Simulation summary

* Hf4ZrTi3O4 (space group Cm, #8), +1.6% equibiaxial strain in (010): GGA-PBEsol density of states N(E) averaged over approximately EF ± 0.4 eV 0.393 states/eV per atom, total energy per atom referenced to zero strain 7.883 meV/atom, average of the two in-plane principal stresses (tension taken as positive) 5.701 GPa
* Ta2Co2GeSi (space group Pmc2_1, #26): MACE-MPA-0 (machine-learned potential) atomic volume 13.7 Å³/atom
* CoV (space group Pm-3m, #221), [110] axis strained uniaxially by -1%: GGA-PBEsol density of states N(E) averaged over approximately EF ± 0.2 eV 1.091 states/eV per atom, mean Fermi velocity ⟨vF⟩ 2.559 10⁵ m/s, spin polarization near the Fermi level 66.06 %, largest single-site spin moment (m_max) 1.171 Bohr magnetons, MAE (positive for easy axis) -0.001 meV/atom, MAE per unit volume (positive for easy-axis anisotropy) -0.020 MJ/m³
* CoSi2 (space group Pnnm): N12 (remark: doubtful: it relaxed to a cell whose proportions differ from the given one's by over 8%) density of states N(E) averaged over approximately EF ± 0.4 eV 0.504 states/eV per atom
* K4NiPdTe4 (space group C2/m, #12): r²SCAN heat of formation -0.88 eV per atom
* C20H16 (space group P-1, #2): HISS CBM effective mass 4.28 m_0
* Pb4MgS2Se3 (space group R-3m, #166): PET-OMat-S (machine-learned potential) (remark: without LO-TO splitting) ω_max(Γ) 245 cm-1
* HfZrCoSi2 (space group C2/m, #12): GGA-PBEsol atomic volume 15.4 Å³/atom